formula & space group & system & functional & remark & result \\
\hline
bond scission in cyclo[CH(SiCl3)CHCHCHCH]* giving (Cp)* and SiCl3* on the Si-terminated (210) facet of HfSi (cell edges b < c < a) & - & - & harmonic transition-state theory on rev-vdW-DF2 & this method missed its lab check on barriers & log10 of the forward rate constant in s⁻¹ (200 °C) 8.1; log10 of the forward rate constant in s⁻¹ (300 °C) 8.9; log10 of the forward rate constant in s⁻¹ (400 °C) 9.4; log10 of the backward rate constant in s⁻¹ (300 °C, per site at unit coverages) -9.4; log10 of the reaction probability per collision from the gas (300 °C) 0.0 \\
SiHI2 adsorbate on the Si-terminated (011) surface of IrSi (axis setting b < a < c) precovered with 8.9 Cl atoms per nm² & - & 1.57 nm² cell & RPBE//rev-vdW-DF2 & the same calculation in rev-vdW-DF2 missed its lab check on clean surfaces & formation energy (against HI(g), SiH4(g) and H2(g)) -0.23 eV \\
N-on-O substitutional defect near the amorphous Al2O3/amorphous InGaZnO4 heterointerface & - & 0.4 Å into the amorphous Al2O3 from interface 2, at a site bonded to 2 Al + 2 In & HSE06 & one site in one model; this method missed its lab check & isotropic N-14 hyperfine coupling of the atom with the most spin (charge state +4) 45.1 MHz \\
vitreous As2Se3 & - & reaction As-As + HF → As-F + H-As of one molecule with one As-As bond, at one 2.57 Å bond picked for a low transition state, with the attacked As bonded to 2 Se and 1 As, and the leaving As to 2 Se and 1 As at angles of 93° and 104° to the bond & PBE0-D3(BJ) on r2SCAN+rVV10 geometries & not checked against measurements; a learned potential made the glass & energy of the molecule beside the bond before it reacts (relative to the free gas and the empty glass) -0.26 eV \\
bare bixbyite In2O3(111) & - & surface In atom (bonded to 5 O, and to N of the adsorbate; 0.9 Å below the adsorbate-free surface's top heavy atom) beside intact adsorbed aniline, coverage 0.56 per nm² & r2SCAN ΔSCF on r2SCAN+rVV10 geometries & - & core-level In 3d5/2 binding-energy shift (relative to the substrate's own line) -0.12 eV; initial-state part of the In 3d5/2 shift (relative to the substrate's own line) -0.18 eV; final-state (screening) part of the In 3d5/2 shift (relative to the substrate's own line) 0.06 eV \\
W(110) clean surface & - & reaction Cu(acac)2 → Cu(acac)* + acac* (dissociative adsorption), 1.13 nm² cell & r2SCAN+rVV10 & - & zero-point correction to the adsorption energy before reaction -0.12 eV \\
interstitial F in amorphous InGaZnO4 & - & mean over 4 sites with 1 Ga + 1 Zn around the defect's anion & HSE06 & a learned potential made the glass; not checked against measurements; a lower hop is often missed; one hop doesn't show how mobile it is & lowest single-hop barrier (charge -1, F moves to another place) 0.75 eV \\
wurtzite AlN alloyed with Mg and Zr at 16.7% and 16.7% of the cation sites, respectively & - & (0001) film at +1% biaxial strain, one quasi-random Al32Mg8Zr8N48 cell, uniform polarization reversal through the layered hexagonal structure & PBEsol & not checked against measurements & switching barrier 160.5 meV per formula unit; energy of the reversed state relative to the start, with the dopants left in place -6.2 meV per formula unit; spontaneous polarization (half the charge switched along c) 106.5 μC/cm² \\
pristine (001) facet of m-HfO2 & - & surface Hf atom (bonded to 6 O; 0.8 Å below the adsorbate-free surface's top heavy atom) beside intact adsorbed AlMe2(OiPr), coverage 0.95 per nm² & r2SCAN ΔSCF on r2SCAN+rVV10 geometries & its lab check passed, but had no case like this; the surface is metastable, as it has a lower form; its calibration, in a metal, may not carry over; at best metastable, as a reacted form is lower; a bond of the surface opens; less sure for a transition metal in a compound & core-level Hf 4f7/2 binding energy (from the vacuum level of the adsorbate-free surface, calibrated to one measured line) 22.10 eV \\
3C-SiC & - & substitutional Rh on the Si site (RhSi), 3C polytype, charge -1, spin 1, about Cs symmetry, nucleus: C with 3 Si at 1.84 to 1.87 Å and 1 Rh at 2.02 Å, 2.02 Å from the atom with the most spin, the higher in isotropic coupling's size of 2 such & HSE06 & the ground state is unsure & isotropic ¹³C hyperfine coupling a 3.23 MHz; axial ¹³C hyperfine coupling b (A∥ = a + 2b) 4.90 MHz; net spin on the atom (in its Voronoi cell) 0.127 electrons; net s spin on the atom (in its PAW sphere) 0.003 electrons; net p spin on the atom (in its PAW sphere) 0.052 electrons \\
Zr lattice diffusion in bcc Mo & - & - & RPBE & the same calculation in r2SCAN missed its lab check & migration barrier of the pair of substitutional Zr and a vacancy on Mo sites 1.30 eV \\
O2 Si1 & - & primary knock-on oxygen atom, α-quartz structure, bonded to 2 Si, 180-atom cell at 0 K, kicked about 3° off the line of one of its bonds, towards that neighbour, 3° from pointing at a bonded neighbour, 71° from the c axis, on a line that passes 0.1 Å from the Si atom 1.6 Å ahead, one trajectory after a recoil of 51.4 eV & PBEsol on r2SCAN geometries & not checked against measurements & energy stored in the relaxed damage 17.74 eV \\
amorphous indium-gallium oxide (1:1 In:Ga) & - & Ga atom (bonded to 5 O; 3.67 Å from the defect) at an O vacancy holding two H (charge +2; as one H on metal and a hydroxyl; the missing O was bonded to 2 In and 1 Ga; nearest metals Ga at 1.8 Å, In at 2.3 Å, In at 2.9 Å, In at 3.7 Å and Ga at 3.7 Å) & HSE06 on r2SCAN geometries & such values missed their lab check; a learned potential made the glass & quadrupole coupling C_Q of ⁷¹Ga -14.4 MHz \\
ligand redistribution GeCl4(g) + GeH4(g) → GeHCl3(g) + GeH3Cl(g) & - & - & CCSD(T)//ωB97X-D3(BJ) & not checked against measurements; its basis overbinds saddles with such heavy atoms, so the barrier is probably too low & activation enthalpy at 298 K (from separated reactants, singlet path) 191.0 kJ/mol \\
hydrogenated amorphous silicon carbonitride (SiCN:H) with 21% H (modelled as Si46N32C26H28) & - & reaction Si-N + H2 → Si-H + H-N of one molecule with one Si-N bond, at one 1.84 Å bond picked for a low product, with the attacked Si bonded to 1 N and 3 C, and the leaving N to 3 Si at angles of 84° and 132° to the bond & r2SCAN on r2SCAN+rVV10 geometries & not checked against measurements; the glass is a bond-switching model; this glass's gap and easiest reactions may be those of defects & energy of the molecule beside the bond before it reacts (relative to the free gas and the empty glass) 0.03 eV \\
a-In–Ga–Zn–O with cation ratio In:Ga:Zn = 1:4:1 & - & Zn atom (bonded to 4 O; to 5 O without the defect; 1.99 Å from the defect) at an O vacancy (charge +2; the missing O was bonded to 2 Ga and 1 Zn; nearest metals Zn at 2.0 Å, Ga at 2.3 Å, Ga at 2.6 Å, In at 3.0 Å and Ga at 3.7 Å) & r2SCAN & not checked against measurements; a learned potential made the glass; includes a lasting rearrangement of the glass; without the cell's charged background, about 0.2 eV higher per unit of positive charge; with the core hole its sign may differ & initial-state Zn 1s binding-energy shift (relative to its element's mean in the defect-free film) -0.05 eV; initial-state Zn 1s binding-energy shift (relative to the same atom without the defect) -0.12 eV \\
aqueous cleavage of the Si-O bond of Si(OSi(OH)3)2F-OSi(OH)3 (a cluster model of SiO2) by OH⁻ & - & 3 further explicit waters, etchant at 1 mol/L, associative path & ωB97M-V/SMD//B3LYP-D4 & this method missed its lab check; no saddle was found, so a constrained structure stands in for it & electronic energy of the first transition state relative to the separated reactants (Si-O forms) -87.9 kJ/mol \\
O-doped ML MoS2, 0.7 nm⁻² of O on S sites & - & recoil ejection of MoO from the surface, kick along the outward normal to the group MoO as a whole with ligands that it shared with its neighbours, which has 5 Mo-S and 2 O-Mo bonds to the surface and whose Mo lies 1.63 Å below the highest atom, 1.40 nm² cell at 0 K, one trajectory after a recoil of 19.47 eV & r2SCAN molecular dynamics & - & greatest force pulling the MoO back 14.45 eV/Å; rise of the MoO at the greatest force 0.690 Å; angle of its flight from the normal (as the MoO comes clear) 42 degrees; kinetic energy of its lateral motion (as the MoO comes clear) 0.53 eV; kinetic energy of its rotation and vibration (as the MoO comes clear) 0.16 eV; kinetic energy of the slab (as the MoO comes clear) 3.05 eV \\
Al1 As1 & F-43m & screw-oriented perfect dislocation, Burgers vector 1/2⟨110⟩, line along ⟨110⟩, core structure: glide set, reconstructed with a double period, dipole array with cores 20 Å apart & HSE06 on r2SCAN geometries & the same calculation in r2SCAN missed its lab check; the lowest core is split in two, so its energy depends on the cell; the structures' cores lie at unlike spacings & core energy above that of the lowest structure in r2SCAN 0.058 eV/Å \\
reaction Ti(CH3)(NH3)Cp2* → Ti(CH3)Cp2* + NH3* on N/Ti-terminated TiN(100) & - & - & rev-vdW-DF2 & this method puts whole depositions too far uphill & reaction energy (each species adsorbed separately) -0.97 eV \\
interstitial H near the interface of nitrided SiO2 on Si0.75Ge0.25(110) strained to Si & - & 5.1 Å into the amorphous SiO2 from interface 2, bonded to 1 O at charge +1, bonded to 1 Si at charge -1 & HSE06 & one site in one model; one charge is only metastable; its depth differs with its charge; this method missed its lab check; includes rebonding & mass-weighted displacement ΔQ between the charge states (0/-1) 6.7 amu^½ Å \\
amorphous Al2O3 with 7.2 F per nm² & - & N atom (bonded to 2 C and Si, and to Al of the surface; N-C 1.49 Å, N-Si 1.79 Å, N-surface Al 2.22 Å) of intact adsorbed SiMe2(NMe2)2, coverage 0.90 per nm² & HSE06 ΔSCF on r2SCAN+rVV10 geometries & not checked against measurements; one small patch, and a learned potential made the glass; the surface is metastable, as it has a lower form & core-level N 1s binding-energy shift (relative to N bonded to 2 C and Si in gaseous SiMe2(NMe2)2) 2.68 eV \\
gaseous V(NEtMe) & - & name: (ethylmethylamido)vanadium & G0W0@ωB97X-D3(BJ)//ωB97X-D3(BJ) & not checked against measurements & binding energy of occupied level 7 (counted from the highest, with levels of like energy grouped) 12.5 eV; binding energy of occupied level 8 (counted from the highest, with levels of like energy grouped) 13.3 eV; binding energy of occupied level 9 (counted from the highest, with levels of like energy grouped) 14.3 eV; binding energy of occupied level 10 (counted from the highest, with levels of like energy grouped) 14.9 eV; binding energy of occupied level 11 (counted from the highest, with levels of like energy grouped) 15.3 eV; binding energy of occupied level 12 (counted from the highest, with levels of like energy grouped) 15.7 eV \\
amorphous indium-gallium oxide (2:1 In:Ga) & - & O atom (bonded to 4 In; 3.59 Å from the defect) at interstitial H (charge -1; as a hydroxyl; nearest metals In at 2.8 Å, In at 2.8 Å, In at 3.0 Å, In at 3.0 Å and In at 3.2 Å) & HSE06 on r2SCAN geometries & such values missed their lab check; a learned potential made the glass; metals trap two of the electrons, and in HSE06 such forms are almost never as stable as charge +1; includes a lasting rearrangement of the glass & quadrupole coupling C_Q of ¹⁷O 2.74 MHz \\
Hf1 O4 Si1 & I41/amd & Al–La complex (AlSi–LaHf), charge -1, spin 1/2, about C1 symmetry, nucleus: O with 1 Al at 1.75 Å and 2 Hf at 2.05 to 2.80 Å, with the most spin & HSE06 & - & net p spin on the atom (in its PAW sphere) 0.593 electrons \\
reaction Si3H8* → SiH3SiHSiH3* + H* on Si-terminated CoSi2(111) precovered with 2.7 Me-amd per nm² & - & 1.49 nm² cell, Me-amd: N,N'-dimethylacetamidinate & harmonic transition-state theory on optB88-vdW//rev-vdW-DF2 & the same calculation in rev-vdW-DF2 missed its lab check on clean surfaces' barriers; the layer rearranges into a lower form than its reference; the layer has a lower arrangement that the search missed; the surface itself rearranges; the layer rearranges into a higher form than its reference, and a lower one may exist & log10 of the backward rate constant in s⁻¹ (300 °C, per site at unit coverages) 8.1 \\
Al1 C1 Ti2 & P63/mmc & P at an interstitial site (P_i), under 1 bar each of PH3 and H2, if no compound forms & r2SCAN & not checked against measurements; beyond the dilute limit, so only a formal value & log10 of the solubility in P atoms per host atom (100 °C) 7.7; log10 of the solubility in P atoms per host atom (400 °C) 4.5; log10 of the solubility in P atoms per host atom (800 °C) 3.2 \\
ordered Hf0.5Zr0.5O2 & P-1 & substitutional Sr on the Zr site (SrZr), an ordered alloy, with the pure elements as reservoirs & HSE06 & a hybrid suits this metal reservoir poorly; not checked against measurements & formation energy with Fermi level in mid gap 4.90 eV; most stable charge with Fermi level in mid gap -2 e; formation energy with Fermi level at valence band top (charge +1) 6.98 eV; formation energy with Fermi level at valence band top (charge 0) 7.81 eV; formation energy with Fermi level at valence band top (charge -2) 10.35 eV \\
zinc-blende CdTe & - & O at an interstitial site (O_i), with the pure elements as reservoirs & HSE06 & a lower state may be missing; not checked against measurements & formation energy with Fermi level in mid gap 0.24 eV; most stable charge with Fermi level in mid gap 0.00 e; formation energy with Fermi level at valence band top (charge 0) 0.24 eV; formation energy with Fermi level at valence band top (charge -2) 2.90 eV \\
H-covered InN(000-1) surface & - & reaction AlCl3(g) + H* → AlCl2* + HCl(g) (exchange with a surface group; the molecule's Cl atom bonds to the surface group's H atom, and the rest of the molecule stays on the surface) at a surface N atom, H on three top atoms in four, 1.30 nm² cell & rev-vdW-DF2//r2SCAN+rVV10 & not checked against measurements & adsorption energy before reaction (negative if bound) -3.42 eV; reaction energy (from the separated reactants to the separated products) -0.46 eV; reaction energy (from the separated reactants to the adsorbed products, before desorption) -0.82 eV; desorption energy of the gaseous product 0.36 eV \\
Ir(111), with a quarter layer of O in fcc hollows (2×2) & - & recoil ejection of IrO from the surface, kick along the outward normal to the group IrO as a whole with ligands that it shared with its neighbours, which has 9 Ir-Ir and 2 O-Ir bonds to the surface and whose Ir lies 1.22 Å below the highest atom, 1.02 nm² cell at 0 K & r2SCAN+rVV10 on r2SCAN geometries & the same calculation in r2SCAN missed its lab check on differences between elements' cohesive energies & frozen-atom removal energy (to take neutral IrO far away with every atom frozen) 10.54 eV \\
rutile TiO2 & - & substitutional Zn on the Ti site (ZnTi), charge -1, spin 1/2, about Cs symmetry, nucleus: Ti with 6 O at 1.85 to 2.09 Å, 2.09 Å from the atom with the most spin & DD-PBE0 on HSE06 geometries & this charge is never the stable one & isotropic ⁴⁷Ti hyperfine coupling a 2.78 MHz; axial ⁴⁷Ti hyperfine coupling b (A∥ = a + 2b) -0.21 MHz; quadrupole coupling eQVzz/h of ⁴⁷Ti -10.9 MHz; net spin on the atom (in its Voronoi cell) -0.025 electrons \\